According to r2SCAN+rVV10, Br-adsorbed ZrN(100) (θ = 4.8 Br/nm², initially adsorbate-free surface) (cell area 0.84 nm²) has a pre-modification mean Bader charge of surface Zr that becomes bonded to 1 added Br of 1.99 e, a mean net atomic charge (Bader) after modification, surface Zr with 1 added Br neighbors of 2.21 e, an avg. Zr-N back bond length, surface before modification, intact bonds, surface Zr with 1 added Br of 2.268 Å and an average length of the unbroken Zr–N back bonds after surface modification, for surface Zr atoms with 1 added Br attached of 2.310 Å. At the r2SCAN+rVV10 level, initially bare Ag(100), after adsorbing 9.0 F per nm² (1.33 nm² cell) shows a pre-modification mean Bader charge of surface Ag that becomes bonded to 3 added F of -0.02 e, a mean net atomic charge (Bader) after modification, surface Ag with 3 added F neighbors of 0.47 e, a ⟨d(Ag–Ag)⟩ of the intact back bonds before modification for surface Ag bonded to 3 of the added F atoms of 2.870 Å and a mean bond distance from surface Ag carrying 3 added F to its back-bonded Ag neighbors, intact bonds, after modification of 2.882 Å. According to r2SCAN+rVV10, initially bare Ir(100), after adsorbing 13.6 S per nm² (1.18 nm² cell) (remark: a rebuilt layer, which a real surface needn't reach) has a pre-modification mean Bader charge, lifted surface Ir bonded to 4 added S of -0.06 e, an average Bader charge after modification on lifted surface Ir bonded to 4 added S of 0.39 e, a mean length before the modification step of the back bonds to iridium that remain intact, at a lifted surface iridium atom bonded to 4 of the added sulfur atoms of 2.711 Å and an avg. d(Ir–Ir) of intact backbonds after modification (lifted surface Ir bound to 4 added S) of 2.864 Å. According to r2SCAN+rVV10, Cl-adsorbed In0.5Ga0.5As(110) (θ = 16.5 Cl/nm², initially adsorbate-free surface) (cell area 1.46 nm²) (remark: a rebuilt layer, which a real surface needn't reach; the alloy is an ordered stand-in) has a pre-modification mean Bader charge, lifted surface As bonded to 2 added Cl of -0.65 e and an average Bader charge after modification on lifted surface As bonded to 2 added Cl of 0.96 e. At the r2SCAN+rVV10 level, SrO-terminated tetragonal SrTiO3(001), initially clean, with 9.9 HCl nm⁻² adsorbed (cell area 1.21 nm²) (remark: a rebuilt layer, which a real surface needn't reach) shows a pre-modification mean Bader charge of surface O that becomes bonded to 1 added H of -1.37 e, a mean net atomic charge (Bader) after modification, surface O with 1 added H neighbors of -1.29 e, a mean length of the intact back bonds to Sr, Ti before the modification (surface O bonded to 1 H of the added atoms) of 2.359 Å and a mean length of the intact back bonds to Sr, Ti after the modification (surface O bonded to 1 H of the added atoms) of 2.383 Å. According to r2SCAN+rVV10, initially clean Cu2O(111) with 4.8 adsorbed HCl molecules per nm² (cell area 1.24 nm²) (remark: a rebuilt layer, which a real surface needn't reach) has a pre-modification mean Bader charge of surface Cu that becomes bonded to 1 added Cl of 0.51 e, a mean net atomic charge (Bader) after modification, surface Cu with 1 added Cl neighbors of 0.51 e, a mean length of the intact back bonds to Cu, O before the modification (surface Cu bonded to 1 Cl of the added atoms) of 2.422 Å and a mean length of the intact back bonds to Cu, O after the modification (surface Cu bonded to 1 Cl of the added atoms) of 2.584 Å. According to r2SCAN+rVV10, initially pristine α-Al2O3(1-102) with HBr adsorbed at 0.8 nm⁻² (cell area 1.22 nm²) has a pre-modification mean Bader charge of surface O that becomes bonded to 1 added H of -1.70 e, a mean net atomic charge (Bader) after modification, surface O with 1 added H neighbors of -1.54 e, an avg. O-Al back bond length, surface before modification, intact bonds, surface O with 1 added H of 1.845 Å and an average length of the unbroken O–Al back bonds after surface modification, for surface O atoms with 1 added H attached of 1.995 Å. According to r2SCAN+rVV10, the rearranged, fluorinated (-111) surface of monoclinic HfO2 with fluorine on it, after adsorbing 0.8 molecules of HF per square nanometer (cell area 1.31 nm²) (remark: a rebuilt layer, which a real surface needn't reach) has a pre-modification mean Bader charge of surface Hf that becomes bonded to 1 added F of 2.76 e, a mean net atomic charge (Bader) after modification, surface Hf with 1 added F neighbors of 2.80 e, an average length of intact back bonds to F and O before modification, for surface Hf that bonds to 1 added F of 2.137 Å and an average intact back-bond distance to F and O on the modified surface, for surface Hf coordinated by 1 added F of 2.158 Å. At the r2SCAN+rVV10 level, fluorinated h-La2O3(0001) with F, rearranged, at 0.8 adsorbed HF per nm² (cell area 1.20 nm²) (remark: a rebuilt layer, which a real surface needn't reach) shows a pre-modification mean Bader charge of surface La that becomes bonded to 1 added F of 2.21 e, a mean net atomic charge (Bader) after modification, surface La with 1 added F neighbors of 2.23 e, an average length of intact back bonds to F and O before modification, for surface La that bonds to 1 added F of 2.450 Å and an average intact back-bond distance to F and O on the modified surface, for surface La coordinated by 1 added F of 2.452 Å. At the r2SCAN+rVV10 level, HBr-adsorbed bixbyite Y2O3(111) (0.5 HBr/nm², initially bare) (cell area 1.94 nm²) shows a pre-modification mean Bader charge of surface Y that becomes bonded to 1 added Br of 2.18 e, a mean net atomic charge (Bader) after modification, surface Y with 1 added Br neighbors of 2.21 e, an avg. Y-O back bond length, surface before modification, intact bonds, surface Y with 1 added Br of 2.231 Å and an average length of the unbroken Y–O back bonds after surface modification, for surface Y atoms with 1 added Br attached of 2.263 Å.